Calculated properties

According to CCSD(T) with measured sublimation enthalpies and rev-vdW-DF2's formation energy of the solid, the reaction 5 Mo(C6H6)2(g) + 3 SiH4(g) → Mo5Si3(s) + 10 C6H6(g) + 6 H2(g) has a heat of reaction at 298 K (ΔH) of -12.12 eV. At the CCSD(T) with measured sublimation enthalpies level, the reaction of Ir(CH2CHCH2)(CO)3(g) with 9 H2O(g) to give Ir(s), 6 CO2(g) and 23/2 H2(g) shows a heat of reaction at 298 K (ΔH) of 2.47 eV. According to ωB97M(2) with measured sublimation enthalpies, the reaction Mo((CH3)3CN)2(N(CH3)2)2(g) + 12 O2(g) → Mo(s) + 12 CO2(g) + 15 H2(g) + 2 N2(g) (remark: the same calculation in ωB97M-V missed its lab check) has a heat of reaction at 298 K (ΔH) of -46.62 eV. At the ωB97M-V with measured sublimation enthalpies and rev-vdW-DF2's formation energy of the solid level, the reaction TiCpCl3(g) + 3 SiH4(g) → TiSi2(s) + CpH(g) + SiCl2(g) + 5 H2(g) + HCl(g) (remark: this method missed its lab check) shows a heat of reaction at 298 K (ΔH) of 1.80 eV. At the CCSD(T) with measured sublimation enthalpies level, the reaction Ni(tmeda)Cl2(g) + chd(g) → Ni(s) + tmeda(g) + C6H6(g) + 2 HCl(g) (chd: 1,3-cyclohexadiene, tmeda: tetramethylethylenediamine) shows a heat of reaction at 298 K (ΔH) of 1.26 eV. According to CCSD(T) with measured sublimation enthalpies, the reaction Rh(C2H4)2(acac)(g) + 7 NH3(g) → Rh(s) + 7 HCN(g) + 2 CO(g) + 29/2 H2(g) (acac: acetylacetonate) has a heat of reaction at 298 K (ΔH) of 13.16 eV. At the ωB97M(2) with measured sublimation enthalpies and rev-vdW-DF2's formation energy of the solid level, the reaction 4/3 Al(CH3CH(CH2)CH3)3(g) + 1/2 [RhCl(CO)2]2(g) → RhAl(s) + 1/3 AlCl3(g) + 4 CH3C(CH2)CH3(g) + 2 CO(g) + 2 H2(g) (remark: the same calculation in ωB97M-V missed its lab check) shows a heat of reaction at 298 K (ΔH) of 0.72 eV. At the ωB97M-V with measured sublimation enthalpies and rev-vdW-DF2's formation energy of the solid level, the reaction Ti(N(CH3)2)3Cp(g) + 4 Al(CH3)3(g) + 9/2 H2(g) → Al3Ti(s) + AlCp(g) + 3 HCN(g) + 15 CH4(g) (remark: this method missed its lab check) shows a heat of reaction at 298 K (ΔH) of -3.29 eV. At the ωB97M(2) with measured sublimation enthalpies and rev-vdW-DF2's formation energy of the solid level, the reaction Cu(hfac)(cod)(g) + 3 Al(CH3)3(g) → CuAl2(s) + Al(hfac)(CH3)2(g) + cod(g) + 7/8 CH3CCH(g) + 35/8 CH4(g) (cod: 1,5-cyclooctadiene, hfac: hexafluoroacetylacetonate) (remark: the same calculation in ωB97M-V missed its lab check) shows a heat of reaction at 298 K (ΔH) of -2.29 eV. At the CCSD(T) with measured sublimation enthalpies level, the reaction Ru(CH2CHCHCH2)(PhEt)(g) + 6 N2H4(g) → Ru(s) + 12 HCN(g) + 14 H2(g) (PhEt: ethylbenzene) shows a heat of reaction at 298 K (ΔH) of 8.22 eV. According to CCSD(T) with measured sublimation enthalpies and rev-vdW-DF2's formation energy of the solid, the reaction 2 Ru(Me-amd)2(CO)2(g) + 3 SiH4(g) → Ru2Si3(s) + 4 CH3NCCH2(g) + 4 HCN(g) + 4 CO(g) + 12 H2(g) (Me-amd: N,N'-dimethylacetamidinate) has a heat of reaction at 298 K (ΔH) of 10.28 eV. According to CCSD(T) with measured sublimation enthalpies, the reaction WF6(g) + 3/2 SiH3CH3(g) → W(s) + 3/2 SiF4(g) + 9/4 H2(g) + 3/2 CH3(g) has a heat of reaction at 298 K (ΔH) of -3.35 eV. At the ωB97M-V with measured sublimation enthalpies level, the balanced reaction PtF6(g) + 3 SiH4(g) ⟶ Pt(s) + 6 H2(g) + 3 SiF2(g) (remark: this method missed its lab check) shows a heat of reaction at 298 K (ΔH) of -14.87 eV. At the ωB97M-V with measured sublimation enthalpies level, the reaction Cu(acac)2(g) + N2H4(g) → Cu(s) + 4/3 Hacac(g) + 2/3 CH3CCH(g) + 2/3 CH2CO(g) + NHNH(g) + 2/3 H2O(g) (Hacac: acetylacetone (enol), acac: acetylacetonate) (remark: this method missed its lab check) shows a heat of reaction at 298 K (ΔH) of 2.29 eV.